First-principles data

We ran r2SCAN on r2SCAN+rVV10 geometries on a surface Ru atom (bonded to 9 Ru, and to P of the adsorbate; 1.2 Å below the adsorbate-free surface's top heavy atom) beside intact adsorbed PH3 on Ru(0001), with a quarter layer of O in hcp hollows (2×2) (coverage 0.99 per nm²) (remark: at best metastable, as a reacted form is lower) and found that its Bader charge on Ru in the ground state is -0.06 e and its final-state Bader charge of Ru, including the core-hole charge is -0.36 e.

When Ru_i in Mo2 N1 (I41/amd, No. 141) is calculated with r2SCAN meta-GGA, the Ru Bader charge is -0.62 e, the μ(Ru) is 0.0 μB, the V_rel is 19.3 Å³, the shortest Ru-Mo interatomic distance is 2.32 Å and the shortest Ru-N interatomic distance is 2.43 Å.

When a surface Ru atom (bonded to 6 Al and 4 Ru, and to 2 C of the adsorbate; 0.2 Å above the adsorbate-free surface's top heavy atom; one of 2 alike) beside intact adsorbed hexafluorobutadiene on bare, unpassivated (110) RuAl (at a coverage of 1.00/nm²) is calculated with r2SCAN on r2SCAN+rVV10 geometries (remark: at best metastable, as a reacted form is lower), the Bader charge on Ru in the ground state is -1.32 e and the final-state Bader charge of Ru, including the core-hole charge is -1.28 e.

When an interstitial Ru in fluorinated silica glass (SiOF) containing 7% F (q = +1, cell-to-cell mean) is calculated with r2SCAN meta-GGA (remark: the glass is a bond-switching model), the q_Bader(Ru) at the starting point of migration is 0.81 e, the N↑ − N↓ in the initial state of migration is 3 μB, the closest-atom distance from Ru at the starting site for migration is 2.32 Å and the host strain energy at the start of the migration path is 0.41 eV.

When an extra ruthenium atom in phosphosilicate glass with a 1:8 P-to-Si ratio (q = +2, ensemble mean over amorphous models, lowest-energy site in each) is calculated with r2SCAN meta-GGA (remark: the glass is a bond-switching model), the q_Bader(Ru) is 1.36 e and the net magnetic moment (spin) is 4 μB.

When Ru_i in a-SiBCN:H (8% H) (q = 0, cell-to-cell mean) is calculated with r2SCAN meta-GGA (remark: the glass is a bond-switching model; a saddle is unconfirmed; an electronic state is unsure), the Bader charge of Ru at the migration saddle point is 0.27 e, the M_tot at the migration TS is 0.7 μB, the d_min(Ru–X), X = any atom, migration saddle point is 2.06 Å and the strain energy of the glass at the transition state of migration is 0.81 eV.

When a single Ru impurity atom in glassy SiO2 with 1 OH group to 6 Si (q = 0, cell-to-cell mean) is calculated with r2SCAN meta-GGA (remark: the glass is a bond-switching model), the Bader charge of Ru at the migration saddle point is 0.57 e, the M_tot at the migration TS is 1.3 μB, the d_min(Ru–X), X = any atom, migration saddle point is 1.74 Å and the strain energy of the glass at the transition state of migration is 4.63 eV.

We ran r2SCAN meta-GGA on one excess Ru atom in hydrogenated a-SiCN at 39 at.% H (q = 0, cell-to-cell mean) (remark: the glass is a bond-switching model) and found that its q_Bader(Ru) at the starting point of migration is -0.34 e, its N↑ − N↓ in the initial state of migration is 0 μB, its closest-atom distance from Ru at the starting site for migration is 1.60 Å and its host strain energy at the start of the migration path is 5.67 eV.

When Ru on Ti's site at the stacking fault on (001) in TiSi2 (Fddd) (with a shift of 1/4[110], axes b < a < c) is calculated with r2SCAN meta-GGA, the QTAIM charge of Ru in the site adjacent to the fault plane is -0.66 e, the shortest interatomic distance from Ru at the site adjacent to the fault plane (closest site) is 2.532 Å, the net atomic charge of Ru from Bader analysis, far from the fault is -0.67 e, the dNN(Ru) far from the fault is 2.528 Å and the relaxation volume far from the fault is -5.6 Å³.

When a Ru atom (bonded to 7 C) of intact adsorbed tricarbonyl(1,3-cyclohexadiene)ruthenium on pristine Cu(111) (at a coverage of 1.14/nm²) is calculated with r2SCAN on r2SCAN+rVV10 geometries (remark: at best metastable, as a reacted form is lower), the Bader charge on Ru in the ground state is 0.62 e, the final-state Bader charge of Ru, including the core-hole charge is 0.26 e and the increase in the adsorbate's Bader electron population with the core hole (an overestimate of the charge transfer) is 0.93.

We ran r2SCAN meta-GGA on vacancy-assisted ruthenium migration in Al1 N2 Ti1 (I41/amd, No. 141) (atomically ordered alloy, impurity substituting for nitrogen and paired with a vacant nitrogen site) and found that its Bader charge of Ru in the lowest-energy configuration is -2.39 e, its magnetic moment of Ru in the lowest-energy state is 0.0 μB, its ground-state relaxation volume is 17.0 Å³, its shortest Ru-Al distance in the lowest-energy state is 2.16 Å, its shortest Ru-Ti distance in the lowest-energy state is 2.20 Å and its shortest Ru-N distance in the lowest-energy state is 2.32 Å.

When migration of the ruthenium interstitial in Si2 Ta1 (P6222, No. 180) is calculated with r2SCAN meta-GGA, the Bader charge of Ru in the lowest-energy configuration is -2.52 e, the magnetic moment of Ru in the lowest-energy state is 0.0 μB, the ground-state relaxation volume is 21.6 Å³, the shortest Ru-Si distance in the lowest-energy state is 2.19 Å and the shortest Ru-Ta distance in the lowest-energy state is 2.73 Å.

When individual Ru atom on a free-standing 1H-MoS2 monolayer in which O occupies one S site of the upper S plane (where the adatom comes to rest after approaching the upper face) is calculated with r2SCAN+rVV10, the q_Bader(Ru) is 0.50 e, the Hirshfeld magnetic moment of Ru is 1.50 μB, the net magnetic moment (spin) is 2 μB, the nearest-neighbor Ru–O distance is 2.21 Å, the nearest-neighbor Ru–S distance is 2.24 Å and the nearest-neighbor Ru–Mo distance is 2.62 Å.

When ruthenium on the gold sublattice at the γus configuration for (111) slip by 1/6[11-2] in Au (Fm-3m, No. 225) is calculated with r2SCAN meta-GGA, the QTAIM charge of Ru in the site adjacent to the fault plane is 0.47 e, the shortest interatomic distance from Ru at the site adjacent to the fault plane (closest site) is 2.815 Å, the net atomic charge of Ru from Bader analysis, far from the fault is 0.46 e, the dNN(Ru) far from the fault is 2.881 Å and the relaxation volume far from the fault is -2.5 Å³.

We ran r2SCAN meta-GGA on an extra Ru atom in amorphous LaAlO3 (charge 0, mean over cells) (remark: a learned potential made the glass) and found that its Bader charge of Ru at the migration saddle point is 0.09 e, its M_tot at the migration TS is 0 μB, its d_min(Ru–X), X = any atom, migration saddle point is 1.93 Å and its strain energy of the glass at the transition state of migration is 2.26 eV.

When one Ru atom on free-standing pristine monolayer h-BN, at 2% biaxial tension (as adsorbed) is calculated with r2SCAN+rVV10, the q_Bader(Ru) is 0.25 e, the Hirshfeld magnetic moment of Ru is 1.85 μB, the net magnetic moment (spin) is 2 μB, the nearest-neighbor Ru–B distance is 2.28 Å and the nearest-neighbor Ru–N distance is 2.35 Å.